Relaxed structures from a DFT study of interstitial H at the (100) twin boundary in monoclinic HfO2

They can include metastable forms and reference structures, such as a clean host or a free molecule. Learned potentials proposed many of the starting structures, and made any amorphous part.

A periodic cell (HHf96O192, charge +1), relaxed in r2SCAN:
289
Lattice="10.3634 5.2949 0 0 10.5898 0 0 0 30.2967" pbc="T T T"
O 1.203 1.426 0.101
O 1.172 4.074 0.101
O 6.354 4.073 0.101
O 1.203 6.721 0.101
O 6.385 6.721 0.102
O 1.172 9.369 0.101
O 6.354 9.368 0.101
O 6.385 12.016 0.101
Hf 2.697 2.777 0.96
Hf 4.86 5.425 0.96
Hf 10.042 5.425 0.961
Hf 2.698 8.072 0.959
Hf 7.879 8.072 0.96
Hf 4.861 10.72 0.96
Hf 10.042 10.719 0.96
Hf 7.879 13.367 0.96
O 3.359 4.493 2.017
O 8.541 4.494 2.017
O 4.2 7.141 2.016
O 9.381 7.142 2.017
O 3.359 9.789 2.016
O 8.541 9.789 2.017
O 4.199 12.436 2.017
O 9.381 12.436 2.017
O 1.619 2.732 2.709
O 0.759 5.379 2.708
O 5.94 5.379 2.708
O 1.62 8.027 2.707
O 6.801 8.027 2.708
O 0.758 10.675 2.709
O 5.94 10.674 2.707
O 6.801 13.322 2.708
Hf 0.111 1.837 3.749
Hf 2.266 4.483 3.749
Hf 7.448 4.483 3.749
Hf 0.113 7.131 3.747
Hf 5.293 7.13 3.748
Hf 2.268 9.779 3.748
Hf 7.449 9.778 3.748
Hf 5.292 12.425 3.749
O 3.82 3.12 4.625
O 3.739 5.768 4.622
O 8.92 5.77 4.623
O 3.822 8.415 4.621
O 9.003 8.418 4.625
O 3.739 11.063 4.622
O 8.923 11.063 4.626
O 9.004 13.711 4.62
O 1.151 3.26 5.148
O 6.333 3.259 5.145
O 1.226 5.907 5.146
O 6.409 5.907 5.145
O 1.153 8.555 5.144
O 6.335 8.554 5.145
O 1.227 11.204 5.146
O 6.41 11.202 5.143
Hf 2.701 1.899 6.005
Hf 4.858 4.545 6.003
Hf 2.702 7.192 6
Hf 7.884 7.194 6.003
Hf 4.859 9.838 6
Hf 10.041 9.841 6.006
Hf 7.887 12.487 5.998
Hf 10.042 15.137 5.999
O 4.215 6.303 7.049
O 3.348 8.945 7.049
O 4.213 11.593 7.048
O 8.532 14.242 7.048
O 3.345 3.654 7.053
O 9.394 6.3 7.054
O 8.536 8.945 7.057
O 9.391 11.591 7.061
O 1.629 1.881 7.77
O 0.753 4.529 7.767
O 5.933 4.53 7.759
O 1.626 7.171 7.759
O 6.815 7.177 7.763
O 0.751 9.825 7.754
O 5.94 9.822 7.754
O 6.811 12.474 7.753
Hf 0.108 0.991 8.787
Hf 2.268 3.639 8.793
Hf 0.113 6.28 8.794
Hf 5.292 6.291 8.784
Hf 2.263 8.926 8.78
Hf 7.456 8.933 8.791
Hf 5.301 11.579 8.775
Hf 7.454 14.23 8.779
O 3.829 2.276 9.649
O 3.739 4.927 9.661
O 8.919 4.926 9.665
O 3.823 7.572 9.668
O 9.015 7.579 9.682
O 3.741 10.214 9.656
O 8.935 10.204 9.697
O 9.002 12.863 9.665
O 1.159 2.421 10.216
O 1.228 5.057 10.213
O 6.408 5.066 10.187
O 1.148 7.71 10.187
O 6.34 7.715 10.19
O 1.225 10.352 10.178
O 6.413 10.363 10.181
O 6.34 13.008 10.182
Hf 4.876 3.71 11.018
Hf 7.884 6.354 11.042
Hf 4.862 8.997 11.043
Hf 2.711 11.618 11.003
Hf 7.875 11.649 11.041
Hf 10.037 14.29 11.045
Hf 2.696 6.359 11.05
Hf 10.054 8.997 11.082
O 3.371 2.778 12.068
O 4.192 5.445 12.096
O 9.384 5.453 12.098
O 3.358 8.104 12.102
O 8.557 8.092 12.12
O 4.21 10.749 12.092
O 9.392 10.757 12.109
O 8.531 13.396 12.102
O 1.625 1.019 12.766
O 5.931 3.694 12.788
O 6.779 6.344 12.781
O 1.599 6.362 12.796
O 0.756 8.992 12.796
O 5.952 8.995 12.79
O 6.795 11.639 12.788
O 0.772 3.721 12.949
Hf 0.093 0.126 13.833
Hf 2.336 2.704 13.76
Hf 5.284 5.428 13.815
Hf 0.067 5.486 13.835
Hf 2.273 8.092 13.84
Hf 7.441 8.069 13.842
Hf 5.289 10.713 13.834
Hf 7.44 13.361 13.835
O 3.652 4.15 14.693
O 8.945 6.729 14.713
O 3.825 6.797 14.71
O 3.754 9.436 14.709
O 8.902 9.402 14.697
O 3.809 12.066 14.707
O 8.973 12.072 14.713
O 8.926 14.704 14.705
O 1.198 1.547 15.218
O 6.303 4.129 15.238
O 1.236 6.818 15.246
O 6.381 6.779 15.249
O 1.155 9.459 15.247
O 6.386 12.07 15.245
O 6.339 9.43 15.251
O 0.936 4.32 15.573
Hf 4.853 2.769 16.126
Hf 7.837 5.389 16.11
Hf 2.809 5.501 16.124
Hf 9.945 7.972 16.13
Hf 4.883 8.108 16.118
Hf 2.682 10.726 16.117
Hf 7.867 10.714 16.114
Hf 10.044 13.376 16.119
H 0.715 4.791 16.424
O 9.409 11.623 17.147
O 3.38 3.756 17.164
O 9.339 6.314 17.189
O 4.215 6.396 17.19
O 3.355 9.015 17.162
O 8.522 8.996 17.172
O 4.178 11.664 17.172
O 8.513 14.268 17.159
O 0.75 2.796 17.845
O 1.588 5.469 17.818
O 1.598 10.761 17.849
O 6.769 5.451 17.855
O 0.752 8.124 17.859
O 5.949 8.123 17.866
O 6.792 10.767 17.855
O 5.937 13.401 17.851
Hf 0.105 1.064 18.928
Hf 2.257 3.713 18.898
Hf 0.097 6.376 18.922
Hf 5.302 6.375 18.941
Hf 2.265 9.018 18.91
Hf 7.446 9.019 18.925
Hf 5.285 11.661 18.913
Hf 7.439 14.304 18.915
O 3.732 2.44 19.765
O 3.81 5.087 19.764
O 8.99 5.074 19.775
O 3.74 7.734 19.772
O 8.921 7.727 19.773
O 3.808 10.38 19.77
O 8.994 10.379 19.772
O 8.919 13.019 19.767
O 1.225 2.294 20.291
O 1.146 4.941 20.268
O 6.324 4.944 20.3
O 1.228 7.59 20.29
O 6.413 7.592 20.303
O 1.142 10.238 20.291
O 6.321 10.24 20.295
O 6.405 12.885 20.289
Hf 4.849 3.656 21.169
Hf 2.699 6.303 21.169
Hf 7.884 6.3 21.179
Hf 10.037 8.949 21.17
Hf 4.849 8.954 21.175
Hf 2.697 11.6 21.172
Hf 7.876 11.597 21.174
Hf 10.034 14.243 21.173
O 3.336 4.546 22.198
O 8.523 4.544 22.206
O 4.213 7.192 22.2
O 9.398 7.193 22.201
O 3.337 9.843 22.202
O 8.519 9.838 22.199
O 4.213 12.489 22.197
O 9.394 12.487 22.199
O 1.617 1.019 22.908
O 0.754 3.667 22.905
O 5.933 3.667 22.906
O 1.614 6.311 22.903
O 6.801 6.314 22.911
O 0.754 8.96 22.907
O 5.932 8.963 22.91
O 6.799 11.609 22.908
Hf 0.108 1.911 23.957
Hf 2.263 4.559 23.955
Hf 7.444 4.557 23.958
Hf 0.107 7.205 23.955
Hf 5.288 7.206 23.956
Hf 2.263 9.854 23.957
Hf 7.445 9.852 23.956
Hf 5.288 12.502 23.955
O 3.738 3.272 24.814
O 3.814 5.919 24.813
O 8.996 5.919 24.815
O 3.738 8.567 24.815
O 8.921 8.566 24.814
O 3.814 11.215 24.814
O 8.996 11.213 24.813
O 8.92 13.861 24.815
O 1.227 3.132 25.335
O 1.145 5.779 25.335
O 6.326 5.779 25.338
O 1.226 8.426 25.336
O 6.409 8.426 25.337
O 1.145 11.074 25.337
O 6.326 11.074 25.337
O 6.408 13.721 25.336
Hf 2.699 1.845 26.209
Hf 4.854 4.492 26.21
Hf 2.699 7.14 26.209
Hf 7.881 7.139 26.209
Hf 4.855 9.787 26.209
Hf 10.037 9.787 26.209
Hf 7.88 12.434 26.209
Hf 10.036 15.082 26.21
O 4.208 2.739 27.25
O 3.346 5.386 27.25
O 4.209 8.033 27.25
O 9.39 8.033 27.25
O 3.346 10.681 27.25
O 8.528 10.681 27.25
O 8.528 5.386 27.25
O 9.39 13.328 27.25
O 1.608 1.852 27.943
O 0.765 4.499 27.943
O 5.947 4.499 27.943
O 1.608 7.147 27.943
O 6.79 7.147 27.944
O 0.765 9.794 27.943
O 5.947 9.794 27.943
O 6.79 12.441 27.943
Hf 0.105 2.779 28.997
Hf 5.287 2.779 28.997
Hf 2.269 5.427 28.997
Hf 7.45 5.426 28.998
Hf 0.105 8.074 28.997
Hf 5.287 8.074 28.997
Hf 2.269 10.722 28.997
Hf 7.451 10.722 28.997
O 3.762 4.075 29.857
O 3.794 6.722 29.857
O 8.976 6.723 29.858
O 3.762 9.37 29.857
O 8.944 9.37 29.857
O 3.794 12.018 29.857
O 8.976 12.017 29.857
O 8.944 14.665 29.858

A periodic cell (HHf96O192, charge +1), relaxed in r2SCAN:
289
Lattice="10.3634 5.2949 0 0 10.5898 0 0 0 30.2967" pbc="T T T"
O 1.514 1.167 0.214
O 1.482 3.815 0.214
O 6.664 3.815 0.215
O 1.514 6.462 0.214
O 6.696 6.462 0.215
O 1.482 9.11 0.214
O 6.664 9.11 0.214
O 6.696 11.757 0.214
Hf 3.008 2.518 1.074
Hf 5.171 5.166 1.074
Hf 3.008 7.813 1.074
Hf 8.189 7.814 1.074
Hf 5.171 10.461 1.074
Hf 10.353 10.461 1.074
Hf 8.189 13.108 1.074
Hf 10.353 15.756 1.074
O 3.668 4.237 2.128
O 4.511 6.884 2.129
O 9.692 6.884 2.129
O 3.669 9.532 2.129
O 8.85 9.532 2.129
O 4.511 12.179 2.129
O 9.692 12.179 2.129
O 8.85 14.826 2.129
O 1.93 2.475 2.821
O 1.067 5.122 2.822
O 6.25 5.122 2.821
O 1.93 7.77 2.821
O 7.111 7.77 2.821
O 1.068 10.417 2.821
O 6.249 10.418 2.822
O 7.112 13.065 2.822
Hf 0.421 1.58 3.861
Hf 2.577 4.228 3.862
Hf 7.759 4.228 3.863
Hf 0.421 6.875 3.863
Hf 5.603 6.875 3.862
Hf 2.577 9.522 3.862
Hf 7.758 9.523 3.862
Hf 5.603 12.17 3.862
O 4.131 2.866 4.734
O 4.049 5.514 4.735
O 9.231 5.513 4.735
O 4.131 8.162 4.736
O 9.312 8.161 4.734
O 4.049 10.808 4.736
O 9.23 10.809 4.735
O 9.312 13.456 4.737
O 1.461 3.005 5.256
O 1.537 5.653 5.258
O 6.72 5.653 5.257
O 1.462 8.3 5.258
O 6.643 8.3 5.258
O 1.537 10.947 5.257
O 6.719 10.948 5.259
O 6.643 13.595 5.259
Hf 3.012 1.643 6.114
Hf 5.168 4.292 6.115
Hf 3.013 6.94 6.115
Hf 8.195 6.939 6.114
Hf 5.168 9.586 6.116
Hf 10.349 9.586 6.112
Hf 8.193 12.234 6.117
Hf 10.35 14.881 6.117
O 3.656 3.399 7.161
O 4.526 6.049 7.162
O 9.703 6.045 7.165
O 3.658 8.696 7.165
O 8.84 8.694 7.164
O 4.523 11.342 7.165
O 9.705 11.342 7.164
O 8.839 13.989 7.168
O 1.934 1.627 7.867
O 1.059 4.275 7.868
O 6.243 4.275 7.872
O 1.942 6.922 7.873
O 7.121 6.925 7.871
O 1.062 9.568 7.872
O 6.242 9.57 7.875
O 7.121 12.217 7.877
Hf 0.423 0.732 8.901
Hf 2.572 3.381 8.894
Hf 0.426 6.032 8.896
Hf 5.607 6.037 8.897
Hf 2.58 8.682 8.903
Hf 7.76 8.679 8.899
Hf 5.603 11.326 8.901
Hf 7.757 13.976 8.901
O 4.043 4.676 9.767
O 4.139 7.326 9.777
O 9.315 7.319 9.779
O 4.052 9.969 9.789
O 9.234 9.967 9.781
O 4.13 12.618 9.772
O 9.317 12.611 9.783
O 9.229 15.261 9.782
O 1.464 2.155 10.299
O 1.536 4.807 10.299
O 6.714 4.81 10.3
O 1.463 7.458 10.301
O 6.649 7.46 10.305
O 1.538 10.102 10.303
O 6.727 10.11 10.305
O 6.641 12.75 10.311
Hf 5.151 3.455 11.133
Hf 3.014 6.104 11.137
Hf 10.348 8.731 11.144
Hf 8.2 11.393 11.142
Hf 8.191 6.093 11.161
Hf 5.18 8.747 11.167
Hf 3.017 11.386 11.159
Hf 10.349 14.038 11.16
O 3.67 2.544 12.211
O 4.515 5.212 12.2
O 9.703 5.198 12.219
O 8.855 7.835 12.22
O 3.66 7.862 12.214
O 4.553 10.514 12.216
O 9.704 10.476 12.228
O 8.816 13.166 12.207
O 1.113 3.401 12.88
O 6.215 3.448 12.898
O 1.954 6.07 12.898
O 7.107 6.068 12.911
O 1.062 8.713 12.911
O 6.267 8.731 12.915
O 1.943 11.347 12.914
O 7.18 11.361 12.952
Hf 0.521 5.072 13.925
Hf 2.58 7.806 13.948
H 8.677 11.223 13.876
Hf 7.693 13.215 13.931
Hf 2.614 2.476 13.961
Hf 5.562 5.192 13.954
Hf 7.773 7.791 13.957
Hf 0.419 10.44 13.95
Hf 5.601 10.451 13.965
O 9.203 11.64 14.618
O 4.082 3.86 14.824
O 4.079 6.509 14.834
O 9.282 6.469 14.828
O 9.276 9.11 14.838
O 4.08 9.157 14.825
O 4.119 11.798 14.831
O 9.254 14.394 14.829
O 1.454 6.497 15.334
O 1.515 1.2 15.36
O 1.516 3.828 15.353
O 6.651 3.902 15.353
O 6.683 6.527 15.36
O 1.492 9.152 15.367
O 6.664 9.165 15.367
O 6.719 11.845 15.36
Hf 3.007 5.15 16.238
Hf 8.182 5.159 16.236
Hf 5.167 7.806 16.237
Hf 10.358 7.78 16.229
Hf 3.011 10.453 16.238
Hf 5.179 13.103 16.239
Hf 0.035 7.844 16.276
Hf 8.159 10.393 16.279
O 9.697 11.405 17.189
O 3.668 3.45 17.285
O 4.505 6.091 17.282
O 9.694 6.083 17.285
O 3.659 8.735 17.286
O 8.846 8.721 17.301
O 4.518 11.386 17.283
O 8.849 14.039 17.283
O 1.071 2.556 17.968
O 1.904 5.21 17.956
O 7.103 5.21 17.969
O 1.059 7.883 17.972
O 6.246 7.855 17.975
O 1.929 10.503 17.975
O 7.102 10.491 17.987
O 6.255 13.148 17.973
Hf 0.42 0.805 19.029
Hf 2.572 3.454 19.027
Hf 0.403 6.095 19.018
Hf 5.595 6.101 19.028
Hf 2.593 8.761 19.042
Hf 5.591 11.403 19.037
Hf 7.757 14.048 19.029
Hf 7.75 8.732 19.052
O 4.049 2.17 19.884
O 4.118 4.819 19.882
O 9.308 4.813 19.886
O 4.051 7.466 19.891
O 9.232 7.459 19.891
O 4.122 10.112 19.887
O 9.302 10.113 19.869
O 9.231 12.752 19.869
O 1.539 2.031 20.407
O 1.445 4.68 20.394
O 6.633 4.677 20.404
O 1.532 7.314 20.38
O 6.719 7.32 20.411
O 1.457 9.97 20.411
O 6.633 9.97 20.413
O 6.72 12.62 20.408
Hf 5.164 3.392 21.286
Hf 3.007 6.036 21.283
Hf 8.193 6.032 21.289
Hf 5.165 8.683 21.295
Hf 10.348 8.682 21.287
Hf 3.007 11.335 21.291
Hf 8.188 11.331 21.284
Hf 10.346 13.976 21.281
O 3.645 4.279 22.31
O 4.522 6.925 22.317
O 9.708 6.925 22.317
O 3.649 9.576 22.316
O 8.829 9.573 22.306
O 4.526 12.222 22.314
O 9.707 12.22 22.307
O 8.832 14.864 22.313
O 1.064 3.401 23.02
O 6.244 3.403 23.021
O 1.925 6.047 23.016
O 7.111 6.047 23.022
O 1.067 8.693 23.014
O 6.247 8.694 23.024
O 1.929 11.345 23.024
O 7.112 11.344 23.02
Hf 0.417 1.646 24.072
Hf 2.575 4.294 24.07
Hf 7.756 4.292 24.071
Hf 0.418 6.941 24.067
Hf 5.6 6.939 24.072
Hf 2.574 9.587 24.071
Hf 7.758 9.588 24.07
Hf 5.6 12.236 24.07
O 4.05 3.007 24.927
O 4.124 5.654 24.927
O 9.306 5.654 24.928
O 4.05 8.302 24.928
O 9.232 8.303 24.927
O 4.126 10.949 24.927
O 9.307 10.949 24.925
O 9.232 13.596 24.926
O 1.538 2.868 25.45
O 1.456 5.516 25.448
O 1.537 8.162 25.447
O 6.638 10.809 25.449
O 6.72 13.457 25.45
O 6.637 5.514 25.451
O 6.72 8.162 25.451
O 1.455 10.809 25.451
Hf 3.01 1.581 26.323
Hf 5.165 4.228 26.324
Hf 3.01 6.876 26.323
Hf 8.191 6.876 26.324
Hf 5.166 9.523 26.323
Hf 10.348 9.524 26.323
Hf 8.192 12.171 26.323
Hf 10.347 14.818 26.324
O 4.519 2.476 27.363
O 3.657 5.124 27.363
O 8.839 5.123 27.364
O 4.519 7.771 27.364
O 9.701 7.771 27.363
O 3.658 10.418 27.363
O 8.839 10.418 27.363
O 9.701 13.066 27.363
O 1.919 1.59 28.056
O 1.077 4.237 28.056
O 6.258 4.237 28.056
O 1.918 6.885 28.055
O 7.1 6.885 28.056
O 1.077 9.532 28.056
O 6.259 9.532 28.056
O 7.1 12.179 28.055
Hf 0.416 2.519 29.111
Hf 2.58 5.166 29.112
Hf 7.761 5.166 29.112
Hf 0.416 7.814 29.111
Hf 5.598 7.814 29.111
Hf 2.58 10.461 29.111
Hf 7.761 10.461 29.111
Hf 5.598 13.108 29.111
O 4.073 3.815 29.97
O 4.105 6.462 29.971
O 9.287 6.462 29.97
O 4.073 9.11 29.971
O 9.255 9.11 29.97
O 4.105 11.757 29.97
O 9.287 11.757 29.97
O 9.255 14.405 29.971

A periodic cell (HHf96O192, charge +1), relaxed in r2SCAN:
289
Lattice="10.3634 5.2949 0 0 10.5898 0 0 0 30.2967" pbc="T T T"
O 1.252 1.285 0.391
O 1.22 3.932 0.392
O 6.402 3.932 0.391
O 1.252 6.58 0.392
O 6.434 6.58 0.392
O 1.22 9.227 0.392
O 6.402 9.227 0.392
O 6.434 11.874 0.391
Hf 2.746 2.636 1.246
Hf 4.91 5.284 1.248
Hf 10.092 5.284 1.248
Hf 2.746 7.931 1.248
Hf 7.928 7.931 1.248
Hf 4.909 10.578 1.248
Hf 10.091 10.579 1.248
Hf 7.928 13.226 1.247
O 3.407 4.356 2.304
O 4.249 7.004 2.305
O 9.432 7.004 2.305
O 3.408 9.65 2.307
O 8.589 9.652 2.305
O 4.249 12.298 2.304
O 9.431 12.299 2.305
O 8.589 14.946 2.304
O 1.671 2.596 2.997
O 0.804 5.243 3
O 5.986 5.243 2.998
O 1.67 7.89 3
O 6.853 7.891 2.999
O 0.807 10.537 2.998
O 5.988 10.538 2.998
O 6.852 13.186 2.997
Hf 0.163 1.702 4.034
Hf 2.316 4.351 4.035
Hf 7.498 4.35 4.034
Hf 0.16 6.998 4.036
Hf 5.342 6.998 4.035
Hf 2.317 9.644 4.037
Hf 7.498 9.647 4.036
Hf 5.343 12.291 4.034
O 3.871 2.989 4.909
O 3.787 5.636 4.909
O 8.971 5.638 4.908
O 3.872 8.283 4.916
O 9.056 8.288 4.909
O 3.789 10.931 4.912
O 8.969 10.934 4.914
O 9.052 13.58 4.911
O 1.204 3.13 5.434
O 1.277 5.779 5.436
O 6.461 5.779 5.431
O 1.2 8.424 5.437
O 6.385 8.426 5.434
O 1.278 11.072 5.433
O 6.457 11.072 5.434
O 6.383 13.719 5.432
Hf 2.754 1.767 6.287
Hf 4.909 4.415 6.282
Hf 2.752 7.064 6.291
Hf 7.939 7.068 6.28
Hf 4.91 9.711 6.293
Hf 10.093 9.712 6.289
Hf 7.932 12.359 6.291
Hf 10.088 15.007 6.288
O 3.404 3.522 7.34
O 4.269 6.174 7.333
O 9.446 6.176 7.335
O 3.392 8.824 7.341
O 8.585 8.825 7.341
O 4.26 11.464 7.343
O 9.445 11.468 7.343
O 8.583 14.112 7.342
O 1.677 1.757 8.046
O 0.802 4.403 8.049
O 5.999 4.407 8.032
O 6.878 7.057 8.041
O 0.797 9.7 8.047
O 5.984 9.694 8.05
O 6.856 12.344 8.048
O 1.683 7.05 8.06
Hf 5.379 6.157 9.048
Hf 0.155 0.876 9.073
Hf 2.317 3.504 9.07
Hf 0.16 6.158 9.074
Hf 2.308 8.819 9.069
Hf 7.508 8.814 9.08
Hf 5.343 11.45 9.078
Hf 7.498 14.097 9.075
O 3.816 4.795 9.932
O 8.96 4.814 9.948
O 3.892 7.445 9.927
O 3.871 2.148 9.961
O 9.054 7.455 9.964
O 3.784 10.088 9.962
O 8.983 10.097 9.978
O 9.056 12.75 9.957
O 1.201 2.297 10.48
O 1.304 4.944 10.474
O 6.454 4.937 10.476
O 1.202 7.58 10.499
O 6.389 7.59 10.472
O 1.265 10.24 10.471
O 6.463 10.235 10.478
O 6.386 12.877 10.48
Hf 2.84 6.216 11.227
Hf 4.908 3.559 11.341
Hf 7.922 6.232 11.337
Hf 4.915 8.876 11.344
Hf 2.746 11.515 11.343
Hf 7.934 11.523 11.344
Hf 10.075 14.202 11.321
Hf 10.099 8.869 11.352
O 3.411 2.652 12.404
O 4.189 5.293 12.41
O 9.418 5.321 12.399
H 0.769 6.599 12.409
O 3.418 7.928 12.39
O 8.595 7.971 12.41
O 4.24 10.601 12.403
O 9.463 10.637 12.415
O 8.601 13.26 12.399
O 1.507 6.272 12.95
O 1.638 0.914 13.077
O 0.834 3.586 13.099
O 6.003 3.571 13.073
O 6.802 6.219 13.064
O 0.828 8.852 13.068
O 6.005 8.868 13.078
O 6.833 11.509 13.076
Hf 2.317 2.607 14.143
Hf 5.322 5.264 14.14
Hf 7.477 7.902 14.136
Hf 0.142 10.563 14.14
Hf 5.337 10.574 14.138
Hf 7.497 13.215 14.135
Hf 0.071 5.191 14.241
Hf 2.347 7.979 14.157
O 3.799 3.974 15.003
O 3.809 6.622 14.98
O 9.006 6.61 15.008
O 3.804 9.275 14.993
O 8.971 9.253 15.017
O 3.834 11.914 15.008
O 8.996 11.902 15.012
O 8.995 14.552 14.999
O 1.239 1.311 15.539
O 6.394 3.969 15.531
O 1.246 6.593 15.455
O 6.412 6.608 15.531
O 1.223 9.258 15.534
O 6.389 9.262 15.54
O 6.421 11.913 15.538
O 1.201 3.95 15.57
Hf 4.904 2.618 16.413
Hf 2.74 5.26 16.415
Hf 7.916 5.255 16.409
Hf 4.906 7.911 16.416
Hf 10.076 7.885 16.439
Hf 2.737 10.57 16.422
Hf 7.89 10.562 16.436
Hf 10.082 13.199 16.406
O 4.246 6.19 17.446
O 3.396 8.841 17.449
O 9.436 11.473 17.445
O 8.58 14.123 17.449
O 3.396 3.546 17.457
O 9.424 6.177 17.467
O 8.566 8.833 17.461
O 4.243 11.491 17.462
O 1.655 5.304 18.142
O 6.837 5.303 18.143
O 0.813 7.942 18.128
O 5.982 7.954 18.146
O 1.654 10.599 18.149
O 5.986 13.248 18.147
O 0.802 2.65 18.157
O 6.834 10.605 18.16
Hf 0.151 0.901 19.217
Hf 2.31 3.555 19.206
Hf 0.15 6.199 19.202
Hf 5.333 6.2 19.202
Hf 2.309 8.847 19.2
Hf 7.489 8.845 19.214
Hf 5.325 11.503 19.213
Hf 7.491 14.143 19.203
O 3.783 2.272 20.062
O 3.858 4.918 20.058
O 9.039 4.913 20.063
O 3.784 7.564 20.057
O 8.965 7.561 20.064
O 3.855 10.211 20.06
O 9.038 10.209 20.058
O 8.967 12.856 20.055
O 1.272 2.129 20.588
O 1.188 4.778 20.579
O 6.37 4.779 20.579
O 1.271 7.425 20.574
O 6.452 7.423 20.58
O 1.189 10.07 20.582
O 6.368 10.073 20.587
O 6.454 12.723 20.583
Hf 4.9 3.494 21.461
Hf 2.744 6.14 21.457
Hf 7.925 6.137 21.462
Hf 4.896 8.786 21.46
Hf 10.081 8.786 21.461
Hf 2.744 11.434 21.463
Hf 7.925 11.433 21.459
Hf 10.079 14.079 21.46
O 3.384 4.385 22.489
O 8.566 4.382 22.492
O 4.258 7.031 22.49
O 9.44 7.03 22.492
O 3.385 9.679 22.492
O 8.566 9.678 22.49
O 4.26 12.326 22.491
O 9.441 12.325 22.489
O 1.664 0.859 23.199
O 0.798 3.508 23.197
O 5.98 3.509 23.198
O 1.663 6.155 23.195
O 6.845 6.154 23.197
O 0.799 8.801 23.196
O 5.98 8.802 23.196
O 6.847 11.45 23.197
Hf 0.154 1.754 24.245
Hf 2.31 4.401 24.244
Hf 7.492 4.401 24.245
Hf 0.154 7.048 24.243
Hf 5.335 7.049 24.244
Hf 2.309 9.695 24.245
Hf 7.491 9.696 24.244
Hf 5.336 12.343 24.244
O 3.785 3.116 25.104
O 3.861 5.763 25.104
O 9.043 5.763 25.105
O 3.785 8.41 25.105
O 8.967 8.41 25.105
O 3.862 11.058 25.104
O 9.043 11.057 25.104
O 8.967 13.705 25.105
O 1.273 2.977 25.627
O 1.193 5.625 25.626
O 6.374 5.625 25.627
O 1.273 8.272 25.626
O 6.454 8.272 25.626
O 1.192 10.92 25.628
O 6.374 10.92 25.627
O 6.455 13.567 25.627
Hf 2.747 1.692 26.497
Hf 4.902 4.339 26.497
Hf 2.747 6.987 26.497
Hf 7.928 6.987 26.497
Hf 4.902 9.634 26.497
Hf 10.084 9.634 26.497
Hf 7.929 12.281 26.497
Hf 10.084 14.929 26.498
O 4.255 2.588 27.541
O 3.395 5.236 27.541
O 8.577 5.236 27.541
O 4.255 7.883 27.541
O 9.437 7.883 27.541
O 3.395 10.531 27.541
O 8.577 10.531 27.541
O 9.437 13.178 27.541
O 1.656 1.703 28.232
O 0.814 4.351 28.232
O 5.995 4.351 28.232
O 1.656 6.998 28.232
O 6.837 6.998 28.233
O 0.814 9.646 28.232
O 5.995 9.646 28.232
O 6.838 12.293 28.232
Hf 0.154 2.634 29.285
Hf 2.317 5.282 29.286
Hf 7.498 5.281 29.286
Hf 0.154 7.929 29.285
Hf 5.335 7.929 29.285
Hf 2.317 10.576 29.285
Hf 7.499 10.576 29.286
Hf 5.336 13.224 29.285
O 3.811 3.931 30.147
O 3.842 6.578 30.148
O 9.024 6.578 30.148
O 3.811 9.226 30.148
O 8.993 9.226 30.148
O 3.843 11.873 30.147
O 9.024 11.873 30.148
O 8.993 14.521 30.147
